{"formula": "CsBr2Cl5", "sg": "P-1", "case": "(011) surface", "xc": "r²SCAN+rVV10", "surface energy γ [J m-2]": 0.16}